## Co2Al9 [P21/c], (111) surface, no spin
r2SCAN results
γ_surf: 1.39 J/m2

## AgSbTe (100) surface [Pnma, no. 62]
r2SCAN results
γ_surf: 0.21 J/m2

## CoAlGe (100) surface [P21/m, no. 11], spin-restricted
r2SCAN results
γ_surf: 0.91 J/m2

## ScRh4In3 (211) surface [Im-3m, no. 229]
r2SCAN results
γ_surf: 1.64 J/m2

## Nb5Si2As [I4/mcm], (001) surface
r²SCAN+rVV10 results
γ_surf: 2.42 J/m2

## Ga2TeS2 [Cc], (110) surface
r2SCAN results
γ_surf: 0.30 J/m2

## ZnAlAsSe (11-20) surface [R3m, no. 160]
r²SCAN+rVV10 results
γ_surf: 0.77 J/m2

## Bi3Cu4ScW8O32 (100) surface [P-1, no. 2]
r2SCAN results
γ_surf: 0.50 J/m2

## HfTa3N6 (111) surface [Ia-3, no. 206]
r2SCAN results
γ_surf: 1.37 J/m2

## Mg7BeGa16Si8As32 (102) surface [I-42m, no. 121]
r2SCAN results
γ_surf: 0.91 J/m2

## In2Bi (0001) surface [P63/mmc, no. 194]
r²SCAN+rVV10 results
γ_surf: 0.50 J/m2

## Nd3FeO6 [Cmc21], (110) surface
r²SCAN+U results
γ_surf: 1.02 J/m2

## Sm2Co5Ga2 [R-3m], (11-29) surface
r2SCAN results
γ_surf: 1.53 J/m2

## scheelite-type HfGeO4 (105) surface
r²SCAN+rVV10 results
γ_surf: 1.80 J/m2

## TiTe3 (10-1) surface [P21/m, no. 11]
r²SCAN+rVV10 results
γ_surf: 0.25 J/m2

## Mn4Fe3Al (001) surface [Pmmm, no. 47]
r2SCAN results
γ_surf: 1.92 J/m2